## Hf2TiRuN4 (P2/m)
DFT (PBEsol) results
density of electronic states g(E) within roughly 0.2 eV on either side of the Fermi level: 0.689 states/eV per atom
G_VRH: 120.0 GPa
modulus of elasticity (Hill average): 315.3 GPa
polycrystalline Poisson's ratio ν (Hill average): 0.313
polycrystalline longitudinal elastic wave velocity vl: 6.292 km/s
shear sound speed (polycrystalline): 3.281 km/s

## CV2 (P-3m1), +2.4% uniaxial strain along [11-20], other dimensions held
HSE06 hybrid DFT results
density of electronic states g(E) within roughly 0.2 eV on either side of the Fermi level: 0.296 states/eV per atom
average electron speed at the Fermi level: 2.809 10⁵ m/s
strain energy: 8.333 meV/atom
uniaxial stress σ (positive in tension): 10.56 GPa

## Zr2NbIr (Ama2), on the lattice of Ta2NbIr
DFT (PBEsol) results
density of electronic states g(E) within roughly 0.2 eV on either side of the Fermi level: 0.820 states/eV per atom

## Co5Pd (P-3m1), at 5 GPa
PBEsol+SOC results
density of electronic states g(E) within roughly 0.2 eV on either side of the Fermi level: 1.121 states/eV per atom
max. atomic spin moment ms: 1.730 Bohr magnetons
maximum absolute local orbital moment: 0.086 Bohr magnetons

## NiGe (Pmmn)
HSE06 hybrid DFT results
density of electronic states g(E) within roughly 0.2 eV on either side of the Fermi level: 0.209 states/eV per atom
average electron speed at the Fermi level: 6.180 10⁵ m/s

## barium digermanide (BaGe2) (I4_1/amd), on the lattice of BaSi2
r2SCAN meta-GGA results
density of electronic states g(E) within roughly 0.2 eV on either side of the Fermi level: 0.320 states/eV per atom
direction-averaged ρλ: 29.77 10⁻¹⁶ Ω m²
bulk resistivity × MFP, basal plane: 25.62 10⁻¹⁶ Ω m²

## Ta5V (P4/mmm)
r2SCAN meta-GGA results
density of electronic states g(E) within roughly 0.2 eV on either side of the Fermi level: 1.419 states/eV per atom

## diiron carbide (Fe2C) (I4/mcm)
SOGGA results
density of electronic states g(E) within roughly 0.2 eV on either side of the Fermi level: 0.902 states/eV per atom
spin polarisation of the electronic states near the Fermi level: -28.55 %
max. atomic spin moment ms: 1.620 Bohr magnetons